Computed values

With HSE06 hybrid DFT, we obtain for arsenic on the sulfur site in Cu2ZnSiS2Te2 (C2, no. 5) (1 in 8) a calculated widest DOS gap near the Fermi level EF of 1.101 eV and a calculated HOMO-LUMO energy gap ΔEHL of 0.000 eV.
Calculations on a neutral gallium-site vacancy (site 2 of 3) in In3Ga3S2Se4 (P3m1, no. 156) (36-atom cell) with DFT-LDA yield a calculated HOMO-LUMO energy gap ΔEHL of 0.000 eV.
With r2SCAN+D3(BJ), we obtain for SrAgBiSe3 (010) (P2_1/m, no. 11) (8.4 Å film) an electron affinity χ of 3.76 eV.
Calculations on V4Ni2P3 (Amm2) with r2SCAN meta-GGA yield a compression modulus of 226 GPa.
With HSEsol+SOC, we obtain for Ta2AlC MAX phase (10-10) (13.3 Å film) a vacuum work function of 4.29 eV.
Calculations on InGaS2 (P63mc) with PET-OMAD-S+D3(BJ) (machine-learned potential) yield a GH of 21.83 GPa, a Hill-averaged Young's modulus of 55.68 GPa, an elastic stiffness constant C11 of 95.50 GPa, an elastic stiffness constant C12 of 34.93 GPa, an elastic stiffness constant C13 of 17.62 GPa and an elastic stiffness constant C33 of 57.44 GPa.
Calculations on Mn2Fe (C2/m, no. 12) with SevenNet-0 (machine-learned potential) yield a GH of 80.63 GPa, a Hill-averaged Young's modulus of 221.3 GPa, a Poisson's ratio from the Hill-averaged bulk and shear moduli of 0.372, a polycrystalline longitudinal sound velocity of 6.792 km s⁻¹, a speed of sound (shear waves, polycrystal) of 3.067 km s⁻¹ and a Debye temperature ΘD from the average sound velocity of 467.2 K.
Calculations on TiSnS4 (C2/m, no. 12) with DFT-LDA yield a calculated bandgap of 0.00 eV.
With HSE06 hybrid DFT, we obtain for Li substituting for Cd (site 4 of 4) in Cd4Hg2S3Se3 (Pmm2) (1 in 8) a calculated widest DOS gap near the Fermi level EF of 1.349 eV and a calculated HOMO-LUMO energy gap ΔEHL of 0.000 eV.
With r2SCAN meta-GGA, we obtain for Pd2NiTe2 (110) (Ibam, no. 72) (10.9 Å film) a DOS near EF (about ±0.2 eV) of 0.570 states/eV per atom.
Calculations on Ta3Pt (Pm-3n, no. 223) with SCAN+rVV10 (remark: doubtful: it includes the strain energy of another functional's geometry) yield a formation energy from the elements of -0.58 eV atom⁻¹.
With GGA-PBEsol, we obtain for Fe2CoPt3 (Cmmm, no. 65) a lowest optical-branch frequency at the BZ center (negative for an imaginary mode) of 78.87 1/cm.